Computed values

formula & space group & system & functional & result \\
\hline
trigonal BiScTeO$_6$ & No. 163 & - & r2SCAN+rVV10 & volumetric mass density 6.59 g/cm3; energy relative to the most stable decomposition products 33 meV atom⁻¹; energy of cohesion 4.93 eV atom⁻¹ \\
tetragonal Ti$_4$NiSi & No. 124 & neutral vacancy on the Ni sublattice & r2SCAN meta-GGA & change in net magnetic moment per vacancy 0.00 Bohr magnetons \\